| compound | space group | system | theory | remark | result |
|---|---|---|---|---|---|
| GaInZn2MgO6 | Pm | (001) in-plane biaxial strain of +1% | PET-OMat-S (machine-learned potential) | - | energy relative to the unstrained cell 2.005 meV/atom; mean in-plane stress, positive in tension 2.582 GPa |
| Pd3Sc2Y | P4/mmm | +1.6% biaxial strain in (001), no Poisson relaxation | r2SCAN | doubtful | energy relative to the unstrained cell 7.301 meV/atom |
| LiH3O2 | C2/m | (001) in-plane biaxial strain of +0.75% | PET-OMat-S+D3(BJ) (machine-learned potential) | - | energy relative to the unstrained cell 0.132 meV/atom; mean in-plane stress, positive in tension 0.373 GPa |
| ordered In0.8Ga0.2As0.2Sb0.8 | Imm2 | (001) in-plane biaxial strain of -0.8% | PET-OMat-S (machine-learned potential) | - | energy relative to the unstrained cell 0.767 meV/atom; mean in-plane stress, positive in tension -0.459 GPa |
| ordered Mg0.2Cd0.4Hg0.4Te | Imm2 | (001) in-plane biaxial strain of +3% | PET-OMat-S (machine-learned potential) | - | energy relative to the unstrained cell 7.059 meV/atom; mean in-plane stress, positive in tension 0.993 GPa |
| orthorhombic-I ZrO2 | Pbca | +1.5% shear strain between [010] and [001] | MACE-MPA-0 (machine-learned potential) | - | energy relative to the unstrained cell 0.821 meV/atom; shear stress 1.495 GPa |
| LiLa2NbO6 | P21/c | +0.5% uniaxial strain along [001] | PBEsol | - | energy relative to the unstrained cell 0.111 meV/atom; uniaxial stress, positive in tension 0.687 GPa |
| ordered Al0.5Ga0.5NbO4 | Cm | uniaxial strain ε = -0.5% along [001] | PET-MAD-S 1.6+D3(BJ) (machine-learned potential) | - | energy relative to the unstrained cell 0.220 meV/atom; uniaxial stress, positive in tension -1.159 GPa |
| zinc-blende MgSe | - | (001) in-plane biaxial strain of -1.5% | PET-OMat-S (machine-learned potential) | - | energy relative to the unstrained cell 1.709 meV/atom; mean in-plane stress, positive in tension -0.684 GPa |
| GaAg2Ca3 | P4/mmm | (100) in-plane biaxial strain of -2% | PET-MAD-S 1.6 (machine-learned potential) | - | energy relative to the unstrained cell 4.120 meV/atom; mean in-plane stress, positive in tension -1.275 GPa |
| AlSc2 | P6_3/mmc | (10-10) in-plane biaxial strain of -0.5% | PET-OMAD-S (machine-learned potential) | - | energy relative to the unstrained cell 0.424 meV/atom; mean in-plane stress, positive in tension -0.648 GPa |
| PbRh2Cr | I4/mmm | (001) in-plane biaxial strain of -1% | PET-OMat-S (machine-learned potential) | - | energy relative to the unstrained cell 1.373 meV/atom; mean in-plane stress, positive in tension -1.373 GPa |
| Ti2FeSi2 | P4/mbm | +1.5% biaxial strain in (100), no Poisson relaxation | PET-OMat-S (machine-learned potential) | - | energy relative to the unstrained cell 6.599 meV/atom; mean in-plane stress, positive in tension 4.938 GPa |
| AgSb2F12 | P-1 | (001) in-plane biaxial strain of +1.6% | rVV10 | - | energy relative to the unstrained cell 0.622 meV/atom; mean in-plane stress, positive in tension 0.472 GPa |
| ordered GeS1.5Te0.5 | - | 2D sheet, in-plane strain: -0.8%, biaxial | r2SCAN | doubtful | energy relative to the unstrained cell 1.882 meV/atom |
| Al3Ga4N3As4 | Imm2 | (010) in-plane biaxial strain of +3% | PET-OMat-S (machine-learned potential) | - | energy relative to the unstrained cell 16.71 meV/atom; mean in-plane stress, positive in tension 4.957 GPa |
| ordered Ga0.6Al0.4P0.4Sb0.6 | I-4m2 | sheared by +1.5% between the [110] and [001] axes | SevenNet-0 (machine-learned potential) | - | energy relative to the unstrained cell 0.383 meV/atom; shear stress 0.319 GPa |
| In2O3 | C2/m | -1.5% biaxial strain in the (001) plane | MACE-MPA-0 (machine-learned potential) | - | energy relative to the unstrained cell 4.645 meV/atom; mean in-plane stress, positive in tension -4.013 GPa |
| Pb3Sn3S4Se2 | P3m1 | -3% uniaxial strain along [11-20] | r2SCAN | doubtful: the cells may differ in a second way, such as a distortion that only some of them made, so their differences needn't come from the stated change | energy relative to the unstrained cell 2.681 meV/atom |
| Cu3ZnAl2 | Imma | -2.4% biaxial strain in the (001) plane | MACE-MPA-0 (machine-learned potential) | - | energy relative to the unstrained cell 10.94 meV/atom; mean in-plane stress, positive in tension -5.896 GPa |
| NbTiN2 | P4/mmm | (001) in-plane biaxial strain of +1.6% | HSE06 | doubtful | energy relative to the unstrained cell 11.80 meV/atom |
| TiIr | P4/mmm | -1.6% uniaxial strain along [001] | WC | doubtful | energy relative to the unstrained cell 3.235 meV/atom |
| PtIn2GeO6 | R3 | +3.6% uniaxial strain along [0001], other dimensions held | r²SCAN+D3(BJ) | - | energy relative to the unstrained cell 9.640 meV/atom; uniaxial stress, positive in tension 7.218 GPa |
| LaSm3N4 | Pm-3m | -3.6% uniaxial strain along [110] | PET-OMat-S (machine-learned potential) | - | energy relative to the unstrained cell 15.89 meV/atom; uniaxial stress, positive in tension -8.538 GPa |
| ZnPb5Se6 | C2/m | uniaxial strain ε = +2% along [001] | GFN1-xTB (tight binding) | - | energy relative to the unstrained cell 0.455 meV/atom; uniaxial stress, positive in tension 0.205 GPa |
| VAu2 | Cmcm | +2.4% biaxial strain in the (010) plane | HSE06 | doubtful | energy relative to the unstrained cell 12.91 meV/atom; mean in-plane stress, positive in tension 4.882 GPa |
| Bi2Se | P-3m1 | sheared by +0.75% between the [11-20] and [1-100] axes | vdW-DF3-opt1 | - | energy relative to the unstrained cell 0.154 meV/atom; shear stress 0.212 GPa |
| AgScSe2 | P-3m1 | (10-10) in-plane biaxial strain of +0.75% | PET-OMat-S (machine-learned potential) | - | energy relative to the unstrained cell 0.660 meV/atom; mean in-plane stress, positive in tension 0.618 GPa |
| ordered In0.8Ga0.2Sb0.4As0.6 | Cm | (100) in-plane biaxial strain of -0.5% | GAM | - | energy relative to the unstrained cell 0.489 meV/atom; mean in-plane stress, positive in tension -0.419 GPa |
| Zr7C3N4 | R-3m | -1.5% strain along the [11-20] axis, no transverse cell relaxation | PET-MAD-S 1.6 (machine-learned potential) | - | energy relative to the unstrained cell 3.791 meV/atom; uniaxial stress, positive in tension -6.401 GPa |
| VRh | Cmmm | -3% biaxial strain in the (001) plane | PET-OMat-S (machine-learned potential) | - | energy relative to the unstrained cell 30.68 meV/atom; mean in-plane stress, positive in tension -12.05 GPa |
| 21H-SiC | P3m1 | -1% biaxial strain in the (0001) plane | Vashishta (force field) | - | energy relative to the unstrained cell 3.015 meV/atom; mean in-plane stress, positive in tension -4.770 GPa |